Simulation summary

crystal; symmetry; functional; remark; result
Mg8Ir2Zn; C2/m; DFT-r2SCAN; -; formation energy -0.24 eV per atom
C22H18N2O4; P-1; r2SCAN+rVV10; -; "energy above hull 192 meV/atom; cohesive energy 5.24 eV/atom; density 1.45 g/cm³"
BiIn3S6; P21/m; r2SCAN+SOC; -; r2SCAN gap with the coupling 1.57 eV
half-Heusler TiNiPb; F-43m; DFT-r2SCAN; -; theoretical band gap 0.41 eV
NaMgVCl6; P-31c; r2SCAN+U shifted to the HSE06 gap; -; "refractive index at 589 nm (across c) 1.80; refractive index at 589 nm (along c) 1.77"
Cs2UCl7; C2/c; r2SCAN+U; -; "nearest neighbours (U–Cl) 2.54 Å; nearest neighbours (Cs–Cl) 3.43 Å"
Hf2TiPt4Sb4; I-42m; DFT-r2SCAN; -; "nearest neighbours (Ti–Pt) 2.59 Å; nearest neighbours (Pt–Sb) 2.69 Å; nearest neighbours (Hf–Pt) 2.70 Å"
CaMg14Hf; P4/mmm; DFT-r2SCAN; -; "electrons per atom (filled shells, Hf 5d) 4.0; band centre from the Fermi level (filled shells, Hf 5d) -1.16 eV"
TiPtZn2; F-43m; DFT-r2SCAN; -; "mean Bader basin volume (Ti) 9.8 Å³; mean Bader basin volume (Pt) 22.6 Å³; mean Bader basin volume (Zn) 12.9 Å³"
Rb3NiPu2O9; P-3m1; r2SCAN+U; -; magnetisation 0.27 T
Ag2SnSiS4; Pmn21; DFT-r2SCAN; -; "shear modulus 14.1 GPa; Young's modulus 38.3 GPa; Poisson ratio 0.36; density 4.47 g/cm³; hydrostatic bulk modulus 42.8 GPa; universal anisotropy index 3.1"
C14H10N6O4Zn; Cc; r2SCAN+rVV10; -; volume 10.8 Å³ per atom
Sc2Mg8Ag; P4/mmm; DFT-r2SCAN; -; "mean Bader basin volume (Sc) 17.8 Å³; mean Bader basin volume (Mg) 19.7 Å³; mean Bader basin volume (Ag) 56.4 Å³"
Ca5As3F; I4/mcm; DFT-r2SCAN; -; formation energy -1.86 eV per atom
ZrRuGa; P-62m; DFT-r2SCAN; -; "interband ε2 (3 eV) 22; interband ε2 (5 eV) 15"
Mg3CuAg4; I4/mmm; DFT-r2SCAN; -; resistivity times mean free path along worst axis 9.86 ×10⁻¹⁶ Ω m²
LaRhAg2; I4/mmm; DFT-r2SCAN; -; "elastic constant (C11) 131 GPa; elastic constant (C12) 116 GPa; elastic constant (C13) 64.8 GPa; elastic constant (C33) 126 GPa; elastic constant (C44) 35.8 GPa; elastic constant (C66) 59.6 GPa"
MgTaZn2; P4/mmm; DFT-r2SCAN; -; "permittivity at 633 nm (ε1) 4.7; permittivity at 633 nm (ε2) 20"
NaMo3O4(PO4)3; P-1; r2SCAN+U; -; Curie Weiss temperature -13 K
La6GeSb2Se3; C2/m; r2SCAN+rVV10; -; states at the Fermi level per eV per atom of its element (Se 4p) 0.048
LiNi2AtO6; R3; r2SCAN+U; -; volume 11.0 Å³ per atom
Nd3InS6; Pnnm; DFT-r2SCAN; 4f levels left out; "energy above hull 0.0 meV/atom; density 5.32 g/cm³"
BaAgPS4; I-4; r2SCAN+rVV10; -; distance to the next valence band 0.36 eV
Ba3Al2Bi4; C2/c; r2SCAN+rVV10; -; "bulk over shear modulus 2.32; longitudinal sound speed 2.81 km/s; transverse sound speed 1.47 km/s; mean sound speed 1.65 km/s; Debye temperature 146 K; minimum lattice thermal conductivity 0.28 W/(m K)"
TiMnFeSi; F-43m; DFT-r2SCAN; -; "magnetisation 0.25 T; spin polarisation at Fermi level -98 %"
Pd15Sn4Te; P4/mmm; DFT-r2SCAN; -; "interband ε2 (0.5 eV) 40; interband ε2 (0.75 eV) 42; interband ε2 (1 eV) 53; interband ε2 (1.25 eV) 51; interband ε2 (1.5 eV) 42; interband ε2 (2 eV) 33"
CoTe2O5; Pbcn; r2SCAN+U; -; "electrons per atom (filled shells, Co 3d) 7.2; band centre from the valence band top (filled shells, Co 3d) -2.87 eV; electrons per atom (filled shells, Te 5s) 1.4; band centre from the valence band top (filled shells, Te 5s) -8.90 eV; electrons per atom (filled shells, Te 5p) 1.9; band centre from the valence band top (filled shells, Te 5p) -5.18 eV"
Fe7Co; Im-3m; DFT-r2SCAN; -; states at the Fermi level 0.74 per eV per atom
CsFeSbF6; P1; r2SCAN+U; -; "theoretical least direct gap 3.50 eV; theoretical band gap with spin-orbit coupling 3.46 eV"
Cu6AlSi; Pmm2; DFT-r2SCAN; -; "wavelength (dip in reflectance) 520 nm; reflectance (dip in reflectance) 32 %"
NaGdOSe; I-4m2; r2SCAN shifted to the HSE06 gap; -; "onset of direct absorption at 1 per μm 2.92 eV; theoretical onset above band gap 0.32 eV; onset of direct absorption at 10 per μm 3.93 eV; direct absorption at 589 nm 0.00 per μm; efficiency of an ideal solar cell 0.5 μm thick by direct absorption 4.8 %"
Fr2CuAmCl6; Fm-3m; r2SCAN+rVV10; -; volume 28.8 Å³ per atom